{"compound": "orthorhombic WMoGeSi3", "space_group": "Amm2, orthorhombic", "method": "PET-MAD-S 1.6 (machine-learned potential)", "heat of formation [eV per atom]": -0.27}
{"compound": "orthorhombic W2Se3Te", "space_group": "Pmn2_1, orthorhombic", "method": "PET-OMat-S+D3(BJ) (machine-learned potential)", "heat of formation [eV per atom]": -0.42}
{"compound": "tetragonal Cd4SnS3Te2", "space_group": "I4mm, tetragonal", "method": "DFT (LDA)", "heat of formation [eV per atom]": -0.41}
{"compound": "orthorhombic TiMo3S4Se4", "space_group": "Pmm2, orthorhombic", "method": "DFT-r2SCAN", "remark": "doubtful: it includes the strain energy of another functional's geometry", "heat of formation [eV per atom]": -0.90}
{"compound": "cubic LiPbI3", "space_group": "Pm-3m, cubic", "method": "DFT-r2SCAN", "remark": "doubtful: it includes the strain energy of another functional's geometry", "heat of formation [eV per atom]": -0.82}
{"compound": "tetragonal TaVO5", "space_group": "I4mm, tetragonal", "method": "DFT-PBE", "heat of formation [eV per atom]": -2.35}
{"compound": "tetragonal RbHg4As3", "space_group": "P4/mmm, tetragonal", "method": "DFT-PBE", "heat of formation [eV per atom]": -0.01}
{"compound": "hexagonal HgPbS2", "space_group": "P-6m2, hexagonal", "method": "rev-vdW-DF2", "heat of formation [eV per atom]": -0.16}
{"compound": "Tl2VI6O18", "space_group": "P-1", "method": "PBE+U", "heat of formation [eV per atom]": -1.06}
{"compound": "hexagonal TaWS4", "space_group": "P-6m2, hexagonal", "method": "MACE-MPA-0 (machine-learned potential)", "remark": "doubtful: it includes the strain energy of another functional's geometry", "heat of formation [eV per atom]": -0.90}
{"compound": "NaMgSb", "space_group": "P4/nmm", "method": "MACE-MPA-0 (machine-learned potential)", "heat of formation [eV per atom]": -0.51}
{"compound": "trigonal Zr2GeSiO8", "space_group": "P3m1, trigonal", "method": "MACE-MPA-0 (machine-learned potential)", "heat of formation [eV per atom]": -2.68}